DFT results

O3PbZr in No. 87 was studied in SCAN, where its computed band gap equals 2.6 eV.